Calculated properties

formula	symmetry	method	density of states within about 0.4 eV of the Fermi level [states/eV per atom]
Au2SnBi2	P-1	SOGGA	0.425